First-principles data

Pt(OH)<sub>3</sub>(H<sub>2</sub>O)<sub>3</sub>⁺ (aq) (octahedral, S = 0) was studied in ωB97M-V/SMD//B3LYP-D4 with no outer waters, where its WBO(Pt–OH) equals 0.62 and its platinum–water Wiberg bond order (WBO) equals 0.27.